Computed values

Q: What does MVS give for Mn1 Ru1 (P4/mmm)?
A: The magnetic moment is 0.00 μB/atom.

Task: estimate the DFT-r2SCAN result for F3 Ga1 V1 (Pm-3m) (+1% (001) biaxial strain).
Answer: magnetic moment 0.00 μB/atom

Q: What does DFT-r2SCAN give for CrAu3 (Pm-3m)?
A: The magnetic moment is 1.15 μB/atom.

Q: What does DFT-PBEsol give for Gd1 H1 S1 (P4/nmm)?
A: The magnetic moment is 2.34 μB/atom.

Task: estimate the SOGGA result for Ag1 Ca4 N2 Ti1 (Amm2) (in the Ca4AgSnN2 lattice).
Answer: magnetic moment 0.39 μB/atom

Task: estimate the DFT-PBEsol result for double perovskite Sr2CrTaO6 (↑↓↑↓ spin stacking of (001) planes).
Answer: magnetic moment 0.00 μB/atom

Task: estimate the DFT-r2SCAN result for Cu5 Ti3 (P4/mmm).
Answer: magnetic moment 0.19 μB/atom

Q: What does DFT-r2SCAN give for Cl6 Li2 Mn1 Pb1 (P-1) (up-up-down spin configuration)?
A: The magnetic moment is 0.17 μB/atom.